CCSD(T)//ωB97X-D3(BJ) predicts that gaseous SiCpF2 (name: (cyclopentadienyl)difluorosilicon) (remark: not checked against measurements) has an electron affinity (adiabatic) of 2.22 eV and a negative-ion vertical detachment energy of 3.07 eV.
r2SCAN-D4//ωB97X-D3(BJ) gives gaseous MnH (name: manganese monohydride) (remark: a ground state's spin is unsure) an electron affinity (adiabatic) of 0.72 eV.
r2SCAN-D4//ωB97X-D3(BJ) predicts that gaseous Co(MeCp)(C4H6) (name: (butadiene)(methylcyclopentadienyl)cobalt) (remark: not checked against measurements; the double hybrid and the other functionals disagree; a ground state's spin is unsure) has an adiabatic electron affinity (AEA) for forming the rearranged anion of -0.02 eV.
CCSD(T)//ωB97X-D3(BJ) predicts that gaseous B(NH3) (name: ammineboron) (remark: not checked against measurements; the neutral has a lower form; this method's vertical and adiabatic electronic energies are in an impossible order, so at least one is poor) has an adiabatic electron affinity (AEA) with the anion as a loose complex of fragments of 3.66 eV.
CCSD(T)//ωB97X-D3(BJ) predicts that gaseous SiPhF3 (name: trifluoro(phenyl)silane) (remark: not checked against measurements; the ion is at best metastable; a dipole-bound anion wouldn't show in this basis) has an electron affinity (adiabatic) of -0.08 eV.
B2GP-PLYP-D3(BJ)//ωB97X-D3(BJ) predicts that gaseous FeH2 (name: iron dihydride) (remark: this method's mean absolute error is over its lab check's limit; spin-contaminated) has an electron affinity (adiabatic) of 0.63 eV.
r2SCAN-D4//ωB97X-D3(BJ) predicts that gaseous ReCl (name: rhenium monochloride) (remark: not checked against measurements; includes a large, rough spin-orbit shift; a ground state's spin is unsure; this method's vertical and adiabatic electronic energies are in an impossible order, so at least one is poor) has an electron affinity (adiabatic) of 1.59 eV.